Calculated properties

Q: What does HSE06 give for VBO4 (I-4)?
A: The HSE06 Young's modulus is 56 GPa, the G is 26 GPa, the modulus of volume elasticity is 22 GPa and the minimum shear modulus is 14.7 GPa.

Task: estimate the HSE06 result for Lu2Cr7N9 (R-3).
Answer: HSE06 Young's modulus 448 GPa, G 187.3 GPa and Heyd–Scuseria–Ernzerhof (HSE06) bulk modulus B 246 GPa

Task: estimate the HSE06 result for Al1 Ni1 O2 (#12).
Answer: HSE06 Young's modulus 229 GPa, shear modulus calculated with the HSE06 hybrid functional 89 GPa and modulus of volume elasticity 177 GPa

Task: estimate the HSE06 result for Bi1 O4 U1 (#166).
Answer: HSE06 Young's modulus 135 GPa, shear modulus calculated with the HSE06 hybrid functional 49 GPa, Heyd–Scuseria–Ernzerhof (HSE06) bulk modulus B 193 GPa and longitudinal acoustic impedance ρv_L 52.1 MRayl

Q: What does HSE06 give for Mg1 O2 Ti1 (#194)?
A: The HSE06 Young's modulus is 409 GPa, the shear modulus calculated with the HSE06 hybrid functional is 173 GPa and the modulus of volume elasticity is 214 GPa.

Q: What does HSE06 give for monoclinic GeO₂?
A: The HSE06 Young's modulus is 381 GPa, the shear modulus calculated with the HSE06 hybrid functional is 152 GPa and the modulus of volume elasticity is 257 GPa.
When GeO2 (amorphous) is measured, the Young's modulus is 43 GPa. When GeO2 (rutile structure, P42/mnm) is measured, the shear modulus is 150.8 GPa (298 K, isotropic average). When GeO2 (rutile, P42/mnm) is measured, the bulk modulus is 265 GPa (single crystal, isothermal, K' assumed 4, diamond anvil cell XRD).

Task: estimate the HSE06 result for Al3 O8 V2 (#4).
Answer: HSE06 Young's modulus 327 GPa, shear modulus calculated with the HSE06 hybrid functional 130 GPa and modulus of volume elasticity 228 GPa

Task: estimate the HSE06 result for Al6TeO12 (R-3).
Answer: HSE06 Young's modulus 410 GPa, shear modulus calculated with the HSE06 hybrid functional 167 GPa and modulus of volume elasticity 251 GPa